{"compound": "trigonal Ta2 Ti1", "space_group": "P3̄m1", "system": "(0001)-oriented surface, 5.7 Å thick layer", "method": "DFT (PBE)", "remark": "doubtful: it includes the strain energy of another functional's geometry", "specific surface energy [J m⁻²]": 2.59}
{"compound": "ZrTiSiGe", "space_group": "P21/m", "system": "(010) surface, 7.4 Å film", "method": "PET-MAD-S 1.6 (machine-learned potential)", "specific surface energy [J m⁻²]": 1.78}
{"compound": "rock-salt HfN", "space_group": "Fm3̄m", "system": "(110)-oriented surface, 8.0 Å thick layer", "method": "DFT (PBEsol)", "specific surface energy [J m⁻²]": 3.08}
{"compound": "zinc-blende GaP", "space_group": "F4̄3m", "system": "(110)-oriented surface, 5.8 Å thick layer", "method": "DFT (PBEsol)", "specific surface energy [J m⁻²]": 0.92, "experiment": "surface energy = 0.94 J/m² ((110) face, fracture energy, fracture experiments)"}